Relaxed structures from a DFT study of these cases:
- an O vacancy with added 2 H near the interface of amorphous ZrO2 on amorphous Al2O3
- an O vacancy near the interface of amorphous ZrO2 on amorphous Al2O3

They can include metastable forms and reference structures, such as a clean host or a free molecule. Learned potentials proposed many of the starting structures, and made any amorphous part.

A periodic cell (Al52H2O157Zr40), relaxed in r2SCAN:
251
Lattice="11 0 0 0 11 0 0 0 23.5601" pbc="T T T"
O 0.716 4.485 0.139
Al 3.282 7.115 0.086
Zr 0.035 6.535 0.172
Zr 4.62 2.215 0.406
Zr 1.11 9.431 0.397
O 9.609 3.072 0.51
O 3.733 5.38 0.529
O 7.103 7.223 0.516
O 2.309 0.112 0.585
Zr 8.131 1.759 0.837
O 10.118 8.252 1.071
Zr 8.054 8.887 1.065
Zr 4.48 9.953 1.058
O 1.699 7.521 1.253
O 4.388 7.74 1.418
O 8.623 10.899 1.375
O 0.842 1.906 1.645
O 7.441 4.939 1.601
O 6.321 9.797 1.751
Zr 5.347 5.74 1.87
O 4.338 1.025 1.979
O 4.99 3.613 1.977
O 10.229 5.833 2.126
Zr -0.001 3.764 2.154
O 0.761 9.767 2.412
O 6.959 1.558 2.583
O 3.339 9.826 2.742
Zr 2.054 0.548 2.764
O 1.621 4.265 3.051
Zr 10.655 7.977 3.097
O 8.477 8.896 3.114
O 6.635 6.667 3.35
Zr 3.009 7.873 3.272
Zr 8.278 5.296 3.42
O 3.944 6.079 3.358
O 9.473 3.548 3.548
Zr 7.407 10.717 3.477
Zr 5.163 2.312 3.553
O 1.302 6.998 3.869
O 9.088 0.697 4.109
O 3.271 1.532 4.101
O 6.906 3.853 4.171
O 9.358 6.924 4.398
O 5.983 9.491 4.421
O 0.938 0.76 4.451
Zr 2.614 4.955 4.621
O 4.351 3.808 4.65
Zr 7.413 7.892 4.86
Zr 8.342 2.429 4.975
O 10.87 8.891 4.994
O 6.498 1.332 5.115
O 3.404 8.291 5.264
Zr 10.385 10.802 5.482
O 8.383 9.708 5.585
O 1.748 3.419 5.675
O 7.469 5.906 5.651
Zr 5.796 4.638 5.907
Zr 2.308 1.448 5.958
Zr 4.772 9.484 6.133
O 10.053 5.139 6.222
O 4.133 5.831 6.227
O 1.498 5.913 6.198
Zr 10.767 7.116 6.192
O 4.145 0.441 6.29
O 9.917 1.848 6.25
O 6.462 8.281 6.642
O 7.567 3.377 6.67
O 1.297 10.879 6.742
O 4.785 3.216 7.168
Zr 0.648 4.221 7.276
Zr 5.776 1.423 7.418
Zr 2.981 6.956 7.375
O 1.113 8.11 7.437
Zr 8.396 5.156 7.512
O 9.927 10.381 7.537
O 9.185 7.4 7.569
Zr 7.822 9.627 7.563
O 7.776 0.751 7.741
O 1.437 2.313 7.915
O 6.313 5.288 7.9
O 5.822 10.337 7.903
O 3.764 8.784 7.987
Zr 9.551 1.555 8.266
O 9.819 3.64 8.347
Zr 0.764 9.866 8.399
O 0.131 5.842 8.713
O 4.019 1.018 8.884
Zr 4.973 4.242 8.985
O 6.168 2.488 9.192
O 3.927 6.132 9.299
O 10.972 0.687 9.546
O 8.404 9.214 9.477
Zr 4.329 10.062 9.521
O 8.44 5.564 9.557
Zr 2.229 1.795 9.725
O 3.1 3.669 9.651
Zr 9.568 7.334 9.787
O 2.193 10.445 9.793
Zr 1.784 5.431 9.866
O 0.078 8.72 10.031
O 8.943 2.156 10.171
O 5.771 8.437 10.337
O 0.751 3.738 10.521
Zr 9.583 4.1 10.549
O 2.18 7.308 10.602
O 5.892 10.942 10.642
Zr 5.654 1.871 11.038
O 5.506 4.079 11.047
Zr 4.211 7.296 11.035
O 10.52 6.039 11.174
Zr 7.349 9.584 11.172
H 6.777 6.655 11.259
O 3.745 1.634 11.414
O 3.601 9.181 11.436
Zr 10.187 0.958 11.478
Zr 1.491 9.087 11.536
O 8.454 7.777 11.553
O 1.324 1.516 11.708
O 8.209 0.377 11.967
O 6.329 6.437 12.106
O 8.269 4.414 12.157
O 10.248 2.835 12.291
Al 0.956 3.316 12.282
Al 6.544 4.582 12.318
O 10.924 10.182 12.314
Al 2.758 1.284 12.869
O 6.466 2.259 12.919
Al 10.756 6.325 12.877
O 0.963 7.627 13.104
O 0.774 4.9 13.232
Al 7.666 7.352 13.155
O 7.054 9.075 13.179
O 2.119 10.538 13.408
Al 8.134 1.386 13.514
O 2.257 2.96 13.503
Al 2.552 6.854 13.569
O 9.128 6.32 13.73
O 4.27 0.686 13.791
O 9.84 0.807 13.867
Al 8.484 4.571 14.133
O 6.695 4.661 14.072
Al 0.331 10.727 14.067
O 3.498 8.243 14.301
Al 5.639 1.577 14.368
Al 3.588 10.077 14.439
O 8.656 2.847 14.492
O 7.029 0.501 14.667
Al 1.579 4.129 14.796
O 4.593 5.786 14.844
Al 6.901 9.73 14.819
O 6.791 7.312 14.906
O 0.886 1.242 15.084
Al 10.256 2.162 15.09
H 3.64 5.656 15.109
O 2.181 5.869 15.215
Al 4.936 7.617 15.229
Al 5.653 4.54 15.443
O 5.237 9.522 15.433
O 10.832 9.689 15.415
O 10.865 3.892 15.451
O 5.319 2.786 15.634
O 8.245 9.201 15.836
O 8.449 5.215 15.994
O 3.138 10.871 15.963
O 2.428 3.233 16.148
Al 8.216 7.327 16.105
Al 2.217 1.382 16.22
O 10.003 7.103 16.377
O 9.682 1.25 16.511
Al 10.272 5.214 16.602
Al 9.355 10.442 16.554
Al 0.076 8.483 16.69
O 4.324 7.361 16.878
Al 2.324 6.302 17.02
O 5.943 4.883 17.159
Al 4.367 10.325 17.21
O 1.645 7.948 17.346
Al 5.567 2.376 17.418
O 0.768 5.521 17.496
O 5.364 0.707 17.583
O 7.304 2.851 17.592
Al 7.73 4.665 17.574
O 7.376 7.16 17.687
Al 8.579 1.67 17.785
O 10.364 9.699 17.831
O 8.061 10.998 17.817
O 2.509 1.572 17.926
Al 2.556 3.409 17.955
Al 5.63 7.613 18.03
O 9.622 4.391 18.112
O 3.235 5.181 18.072
O 5.551 9.331 18.194
O 2.977 10.09 18.384
O 4.427 3.158 18.607
Al 4.934 4.966 18.684
Al 2.148 8.675 18.894
Al 6.885 10.267 18.877
O 1.173 3.558 19.114
Al 0.176 5.068 19.201
O 7.669 5.127 19.302
Al 2.679 0.521 19.445
O 9.184 2.069 19.361
O 5.329 6.576 19.385
Al 10.696 10.38 19.439
Al 8.036 6.976 19.474
O 9.771 6.867 19.646
O 0.85 0.651 19.71
O 7.667 8.859 19.684
Al 8.846 3.844 19.825
O 0.704 9.001 19.865
O 1.162 6.257 20.132
O 3.078 7.921 20.155
O 6.707 0.431 20.277
Al 0.973 2.322 20.378
O 2.729 2.005 20.473
O 5.357 4.424 20.47
Al 3.973 3.201 20.592
Al 0.035 7.553 20.61
O 9.454 10.783 20.591
Al 8.273 1.271 20.733
O 10.299 4.254 20.746
O 3.74 10.635 20.75
Al 2.716 6.307 21.004
O 7.849 3.04 21.075
Al 5.734 6.079 21.204
O 7.278 6.965 21.178
O 2.98 4.518 21.33
Al 5.272 0.273 21.442
Al 7.251 8.704 21.394
Al 3.962 8.878 21.392
O 5.064 2.208 21.594
O 5.662 9.362 21.678
Al 6.382 3.446 21.864
O 4.324 6.94 21.942
O 0.419 2.386 22.087
O 0.063 8.048 22.314
Al 9.509 10.617 22.349
O 8.442 0.997 22.498
Al 10.337 3.834 22.561
O 6.386 5.058 22.608
O 1.941 6.329 22.642
O 8.403 9.267 22.593
O 9.406 5.479 22.948
O 3.109 8.908 23.04
Al 2.474 4.523 23.103
O 0.061 10.935 23.07
O 5.081 0.318 23.219
O 2.74 2.744 23.411
Al 1.248 1.493 23.477
O 6.572 2.673 23.508
Al 7.748 5.679 23.547

A periodic cell (Al52H2O157Zr40), relaxed in r2SCAN:
251
Lattice="11 0 0 0 11 0 0 0 23.5601" pbc="T T T"
O 0.724 4.478 0.136
Al 3.29 7.106 0.097
Zr 0.047 6.529 0.169
Zr 4.638 2.202 0.405
Zr 1.128 9.426 0.4
O 9.622 3.067 0.507
O 3.739 5.374 0.541
O 7.131 7.243 0.462
O 2.326 0.105 0.583
Zr 8.149 1.753 0.838
O 10.142 8.249 1.076
Zr 8.078 8.886 1.076
Zr 4.501 9.941 1.06
O 1.712 7.519 1.248
O 4.407 7.729 1.423
O 8.642 10.895 1.371
O 0.856 1.898 1.645
O 7.453 4.958 1.589
O 6.338 9.789 1.759
Zr 5.359 5.721 1.869
O 4.35 1.019 1.978
O 5.004 3.602 1.967
Zr 0.011 3.757 2.148
O 10.243 5.831 2.128
O 0.779 9.77 2.41
O 6.975 1.556 2.583
O 3.356 9.819 2.74
Zr 2.069 0.539 2.766
O 1.639 4.261 3.034
Zr 10.688 7.969 3.101
O 8.497 8.903 3.121
O 6.66 6.688 3.329
Zr 3.053 7.872 3.286
Zr 8.296 5.311 3.412
O 3.978 6.072 3.37
O 9.481 3.551 3.539
Zr 7.42 10.718 3.48
Zr 5.175 2.301 3.553
O 1.346 6.994 3.854
O 9.097 0.701 4.113
O 3.31 1.477 4.127
O 6.914 3.862 4.153
O 0.943 0.772 4.436
O 9.379 6.933 4.397
O 5.993 9.509 4.434
O 4.348 3.796 4.634
Zr 2.616 4.958 4.612
Zr 7.426 7.903 4.861
Zr 8.353 2.434 4.963
O 10.899 8.888 4.993
O 6.497 1.339 5.112
O 3.438 8.308 5.278
Zr 10.405 10.799 5.481
O 7.476 5.917 5.629
O 8.407 9.708 5.585
O 1.745 3.422 5.661
Zr 5.797 4.647 5.878
Zr 2.309 1.453 5.961
O 9.941 1.873 6.233
O 10.046 5.154 6.215
O 4.127 5.825 6.208
O 1.497 5.923 6.183
Zr 10.771 7.128 6.216
Zr 4.791 9.516 6.163
O 4.13 0.469 6.403
O 6.475 8.307 6.649
O 7.562 3.384 6.654
O 1.287 10.883 6.721
O 4.788 3.233 7.148
Zr 0.647 4.228 7.254
Zr 5.82 1.471 7.435
Zr 2.992 6.979 7.352
O 1.134 8.129 7.438
Zr 8.39 5.158 7.499
O 9.949 10.39 7.542
O 9.176 7.434 7.568
Zr 7.845 9.642 7.566
O 7.808 0.768 7.708
O 1.469 2.317 7.922
O 6.311 5.325 7.856
O 5.854 10.368 7.94
O 3.789 8.798 7.982
Zr 9.581 1.565 8.246
O 9.823 3.655 8.34
Zr 0.803 9.884 8.419
O 0.135 5.87 8.665
Zr 4.957 4.297 8.94
O 4.202 1.137 9.076
O 6.255 2.592 9.151
O 3.928 6.176 9.257
O 10.997 0.699 9.541
O 8.424 5.58 9.536
O 8.407 9.246 9.492
Zr 4.356 10.07 9.54
O 3.088 3.696 9.624
O 2.276 10.57 9.673
Zr 2.224 1.809 9.759
Zr 1.768 5.433 9.843
Zr 9.562 7.362 9.765
O 0.105 8.725 10.041
O 8.932 2.145 10.127
O 5.752 8.457 10.319
O 0.72 3.751 10.544
Zr 9.522 4.091 10.543
O 2.177 7.247 10.646
O 5.845 10.945 10.783
Zr 5.531 1.901 10.907
O 5.449 4.124 10.994
Zr 4.211 7.285 11.031
O 10.483 6.056 11.116
H 6.79 6.594 11.248
Zr 7.337 9.597 11.188
Zr 10.165 0.91 11.442
O 3.553 9.165 11.394
O 3.656 1.738 11.491
O 8.454 7.798 11.578
Zr 1.448 8.968 11.674
O 1.271 1.518 11.752
O 8.211 0.373 11.963
O 8.219 4.423 12.148
O 6.308 6.425 12.085
O 10.16 2.777 12.261
Al 0.857 3.271 12.267
Al 6.482 4.51 12.312
O 10.889 10.188 12.316
O 6.404 2.323 12.829
Al 10.595 6.476 12.802
Al 2.693 1.301 12.918
O 0.826 7.675 13.065
O 0.369 4.877 13.209
Al 7.585 7.367 13.161
O 6.992 9.093 13.184
O 2.088 10.523 13.403
Al 8.119 1.44 13.465
O 2.149 3.057 13.513
O 9.036 6.351 13.73
Al 3.038 6.542 13.782
O 4.176 0.747 13.874
O 9.804 0.8 13.896
H 10.903 4.516 14.012
Al 8.374 4.613 14.141
O 6.612 4.682 14.065
Al 0.298 10.72 14.059
Al 5.59 1.661 14.313
O 3.542 8.25 14.253
Al 3.554 10.064 14.439
O 8.665 2.893 14.465
O 6.983 0.579 14.605
O 4.496 5.953 14.744
Al 6.881 9.812 14.805
O 6.797 7.327 14.926
Al 1.71 4.024 14.976
O 0.892 1.242 15.083
Al 10.233 2.137 15.089
O 2.064 5.772 15.211
Al 4.959 7.655 15.257
O 10.915 3.876 15.431
Al 5.474 4.683 15.379
O 5.237 9.56 15.445
O 10.824 9.697 15.422
O 5.251 2.897 15.55
O 8.233 9.251 15.806
O 8.462 5.205 15.974
O 3.034 10.726 15.992
Al 8.21 7.382 16.097
O 2.504 3.106 16.223
Al 2.199 1.26 16.28
O 9.992 7.116 16.377
O 9.669 1.26 16.521
Al 10.252 5.231 16.616
Al 9.365 10.447 16.55
Al 0.091 8.482 16.682
O 4.358 7.438 16.91
Al 2.298 6.247 16.976
O 5.906 4.92 17.108
Al 4.38 10.286 17.185
Al 5.52 2.416 17.306
O 1.652 7.91 17.326
O 5.265 0.76 17.365
O 7.263 2.845 17.529
Al 7.691 4.64 17.516
O 0.748 5.493 17.506
O 7.394 7.195 17.69
Al 8.529 1.665 17.77
O 10.372 9.702 17.829
O 8.052 10.984 17.817
O 2.472 1.496 17.98
Al 2.591 3.335 18.016
O 3.228 5.162 18.05
O 9.612 4.353 18.087
Al 5.657 7.653 18.058
O 5.606 9.383 18.232
O 3.022 10.043 18.419
O 4.429 3.149 18.59
Al 4.93 4.978 18.66
Al 2.171 8.626 18.878
Al 6.982 10.206 18.943
O 1.181 3.529 19.129
Al 0.176 5.041 19.209
O 7.653 5.106 19.248
O 9.147 2.062 19.337
O 5.341 6.579 19.386
Al 10.714 10.354 19.448
Al 2.699 0.465 19.486
Al 8.056 6.934 19.465
O 9.793 6.801 19.633
O 7.736 8.81 19.732
O 0.874 0.604 19.78
Al 8.839 3.834 19.794
O 0.708 8.955 19.835
O 1.177 6.221 20.138
O 3.083 7.897 20.169
O 6.724 0.417 20.276
Al 1.004 2.292 20.394
O 2.762 1.988 20.473
O 5.367 4.413 20.453
Al 4 3.19 20.599
Al 0.047 7.516 20.6
O 9.46 10.78 20.58
Al 8.281 1.275 20.733
O 10.288 4.234 20.734
O 3.76 10.612 20.785
Al 2.727 6.289 21.012
O 7.861 3.045 21.075
Al 5.736 6.057 21.2
O 7.303 6.907 21.178
O 3.001 4.501 21.34
Al 5.301 0.247 21.45
Al 7.281 8.64 21.44
Al 3.985 8.849 21.4
O 5.087 2.193 21.598
O 5.693 9.329 21.67
Al 6.397 3.435 21.872
O 4.34 6.926 21.949
O 0.437 2.382 22.091
O 0.065 8.025 22.3
Al 9.525 10.615 22.341
O 8.459 0.995 22.493
Al 10.342 3.828 22.552
O 6.374 5.043 22.617
O 1.955 6.318 22.647
O 8.434 9.26 22.601
O 9.417 5.471 22.942
O 3.131 8.896 23.047
Al 2.486 4.511 23.111
O 0.078 10.925 23.063
O 5.117 0.301 23.224
O 2.756 2.733 23.415
Al 1.263 1.485 23.481
O 6.59 2.663 23.512
Al 7.755 5.683 23.526

A periodic cell (Al52H2O157Zr40, charge +2), relaxed in r2SCAN:
251
Lattice="11 0 0 0 11 0 0 0 23.5601" pbc="T T T"
O 0.683 4.553 0.102
Zr 10.996 6.597 0.134
Zr 1.09 9.509 0.319
Zr 4.577 2.265 0.422
O 2.287 0.185 0.507
O 9.568 3.128 0.499
O 3.808 5.391 0.476
O 6.984 7.223 0.536
Zr 8.086 1.811 0.767
O 9.934 8.272 0.943
Zr 7.945 8.919 0.957
Zr 4.413 10.022 1.031
O 1.375 7.642 1.434
O 4.304 7.753 1.425
O 8.508 10.951 1.388
O 0.803 1.961 1.608
O 7.409 4.953 1.573
O 6.235 9.803 1.731
Zr 5.36 5.768 1.9
O 4.301 1.049 1.984
O 4.96 3.657 2.03
Zr 10.965 3.821 2.129
O 10.16 5.837 2.071
O 0.577 9.963 2.265
O 6.929 1.632 2.57
O 3.174 9.838 2.648
Zr 1.996 0.618 2.723
Zr 10.598 8.146 2.911
O 1.625 4.32 2.991
O 8.467 8.947 3.043
Zr 2.933 7.887 3.217
Zr 8.303 5.355 3.353
O 3.915 6.109 3.369
O 6.642 6.688 3.367
Zr 7.412 10.779 3.355
Zr 5.165 2.356 3.589
O 9.504 3.62 3.599
O 1.181 7.03 3.952
O 3.255 1.608 4.083
O 9.011 0.73 4.219
O 6.945 3.949 4.207
O 9.404 6.984 4.335
O 0.942 0.775 4.449
O 6.062 9.606 4.432
Zr 2.668 4.897 4.554
O 4.402 3.869 4.74
Zr 7.46 7.959 4.84
O 10.944 9.042 4.814
Zr 8.326 2.527 5.026
O 3.414 8.38 5.102
O 6.45 1.514 5.193
Zr 10.377 10.843 5.493
O 1.695 3.38 5.593
O 7.515 6.013 5.729
O 8.504 9.599 5.676
Zr 0.104 7.157 5.768
Zr 2.342 1.426 5.936
Zr 5.835 4.735 6.003
O 1.688 5.853 6.139
Zr 4.774 9.435 6.101
O 4.175 0.41 6.255
O 10.028 1.973 6.295
O 10.21 5.417 6.442
O 4.217 5.906 6.507
O 6.458 8.295 6.604
O 7.723 3.532 6.708
O 1.355 10.851 6.736
O 4.857 3.235 7.219
Zr 0.719 4.152 7.214
Zr 5.788 1.38 7.397
O 1.029 8.032 7.381
Zr 8.435 5.363 7.543
O 9.967 10.433 7.543
Zr 7.877 9.536 7.612
O 7.809 0.772 7.655
Zr 2.877 6.854 7.674
O 1.626 2.378 7.889
O 8.949 7.572 7.871
O 5.856 10.309 7.916
O 6.39 5.289 8.042
O 3.735 8.713 7.962
Zr 9.538 1.595 8.24
O 9.957 3.744 8.395
Zr 0.792 9.85 8.357
O 1.531 5.444 8.598
O 4.014 0.95 8.838
Zr 5.06 4.185 9.041
O 6.191 2.412 9.217
O 0.077 0.726 9.437
O 4.014 6.083 9.487
Zr 4.404 10.005 9.482
O 8.607 5.642 9.595
O 8.555 9.525 9.64
Zr 2.338 1.759 9.713
O 2.241 10.341 9.807
O 3.156 3.656 9.861
Zr 9.472 7.557 9.907
O 0.178 8.697 10.038
O 9.06 2.176 10.235
O 5.91 8.451 10.167
Zr 9.61 4.147 10.499
Zr 2.026 5.336 10.596
O 0.628 3.66 10.737
O 5.912 10.94 10.677
O 10.698 6.088 11.046
Zr 5.74 1.876 11.131
O 5.686 4.045 11.083
Zr 4.598 7.215 11.074
Zr 7.358 9.656 11.246
O 3.719 9.016 11.346
Zr 10.29 0.804 11.368
O 3.828 1.591 11.419
Zr 1.632 9.083 11.465
O 1.415 1.414 11.62
O 8.458 7.823 11.618
O 8.377 0.305 12.104
O 8.432 4.32 12.202
O 3.209 5.986 12.248
Al 6.707 4.711 12.288
O 6.213 6.436 12.316
Al 0.885 3.063 12.417
O 10.929 10.158 12.376
Al 2.824 1.211 12.846
Al 10.702 6.233 12.819
O 10.428 2.167 12.901
O 6.55 2.051 12.985
O 0.726 4.779 13.136
Al 7.583 7.324 13.148
O 0.969 7.498 13.089
O 6.973 9.063 13.189
O 2.179 10.468 13.339
O 2.26 2.854 13.542
Al 8.178 1.181 13.677
H 4.908 5.754 13.684
O 9.099 6.272 13.696
Al 2.491 6.731 13.71
O 4.288 0.629 13.803
O 6.711 4.514 14.065
O 3.528 8.143 14.119
Al 0.348 10.648 14.082
Al 8.506 4.455 14.238
H 0.551 8.405 14.337
Al 5.65 1.502 14.418
Al 3.606 10.021 14.417
O 9.595 0.233 14.591
O 8.633 2.695 14.56
O 4.595 5.768 14.607
O 6.97 0.395 14.82
Al 1.553 4.099 14.802
O 6.782 7.34 14.939
Al 6.859 9.617 14.865
O 0.398 9.103 15.042
O 0.857 1.101 15.073
Al 10.27 2.109 15.095
O 2.072 5.824 15.201
Al 4.903 7.57 15.177
O 10.807 3.906 15.383
Al 5.589 4.482 15.406
O 5.16 9.437 15.398
O 5.281 2.723 15.671
O 8.264 9.194 15.869
O 3.121 10.834 15.944
O 8.422 5.171 15.989
O 2.333 3.18 16.15
Al 8.205 7.355 16.12
Al 2.179 1.337 16.213
O 9.962 7.082 16.394
Al 9.178 10.722 16.39
Al 10.234 5.186 16.609
O 9.829 1.498 16.707
Al 0.068 8.428 16.681
O 4.265 7.23 16.78
Al 2.31 6.254 16.977
O 5.856 4.913 17.102
Al 4.286 10.319 17.232
O 1.637 7.9 17.343
Al 5.547 2.337 17.466
O 0.728 5.504 17.491
O 10.43 9.906 17.461
Al 7.645 4.748 17.589
O 5.384 0.639 17.684
O 7.243 2.916 17.671
O 7.322 7.099 17.656
O 8.032 0.163 17.759
Al 8.617 1.844 17.847
O 2.507 1.54 17.912
Al 5.562 7.56 17.948
Al 2.494 3.377 17.953
O 9.545 4.439 18.138
O 3.166 5.135 18.066
O 5.485 9.278 18.09
O 2.922 10.087 18.396
O 4.385 3.134 18.595
Al 4.857 4.944 18.657
Al 6.745 10.403 18.725
Al 2.074 8.674 18.869
O 1.096 3.548 19.092
Al 0.131 5.074 19.197
Al 10.6 10.451 19.224
O 7.577 5.187 19.331
O 5.22 6.58 19.327
O 9.206 2.15 19.438
Al 7.974 7.055 19.431
Al 2.612 0.535 19.451
O 7.583 8.966 19.537
O 9.692 6.933 19.605
O 0.787 0.653 19.663
O 0.531 9.016 19.654
Al 8.771 3.922 19.859
O 6.645 0.483 20.242
O 1.078 6.288 20.155
O 2.949 7.988 20.204
Al 0.867 2.318 20.347
O 2.636 2.036 20.466
O 5.256 4.449 20.45
O 9.398 10.794 20.469
Al 3.869 3.239 20.612
Al 10.954 7.615 20.555
Al 8.214 1.31 20.704
O 3.677 10.694 20.748
O 10.237 4.333 20.753
Al 2.633 6.356 21.011
O 7.759 3.064 21.056
Al 5.726 6.116 21.11
O 7.203 7.099 21.1
O 2.889 4.577 21.34
Al 7.188 8.842 21.251
Al 5.219 0.341 21.427
Al 3.913 8.955 21.359
O 4.977 2.255 21.603
O 5.602 9.44 21.643
Al 6.3 3.495 21.83
O 4.332 6.985 21.876
O 0.359 2.433 22.066
Al 9.503 10.625 22.221
O 0.077 8.127 22.253
O 8.447 1.018 22.455
Al 10.302 3.894 22.543
O 6.401 5.12 22.511
O 8.328 9.331 22.509
O 1.975 6.437 22.725
O 9.363 5.548 22.93
O 3.114 8.927 23.046
O 0.026 10.972 22.994
Al 2.453 4.58 23.119
O 5.062 0.379 23.214
Al 1.217 1.56 23.433
O 2.705 2.806 23.416
O 6.514 2.741 23.492
Al 7.706 5.716 23.522
Al 3.48 7.119 23.508
